Computed values

* gaseous SiF3(iPr-amd), iPr-amd: N,N'-diisopropylacetamidinato: PBE0-D3(BJ) shortest Si-F distance (centre to ligand) 1.600 Å, longest Si-F distance (centre to ligand) 1.622 Å, shortest Si-N distance (centre to ligand) 1.797 Å, longest Si-N distance (centre to ligand) 1.971 Å, intrinsic atomic orbital charge on the central Si 1.89 e, Bader charge on the central Si 3.29 e
* gaseous SiF3(acac), acac: acetylacetonato: PBE0-D3(BJ) shortest Si-F distance (centre to ligand) 1.593 Å, longest Si-F distance (centre to ligand) 1.612 Å, shortest Si-O distance (centre to ligand) 1.711 Å, longest Si-O distance (centre to ligand) 1.876 Å, intrinsic atomic orbital charge on the central Si 2.00 e, Bader charge on the central Si 3.34 e
* gaseous SiF3(hfac)⁺, doublet, rearranged, cation of: trifluoro(hexafluoroacetylacetonato)silane: ωB97X-D3(BJ) shortest Si-F distance 1.547 Å, shortest Si-O distance 1.735 Å
* gaseous SiF3(NH3), name: amminetrifluorosilicon: ωB97X-D3(BJ) shortest Si-F distance (center to ligand) 1.614 Å, longest Si-F distance (center to ligand) 1.619 Å, Si-N distance 2.202 Å, smallest F-Si-F angle 101 degrees, largest F-Si-F angle 107 degrees, smallest F-Si-N angle 84 degrees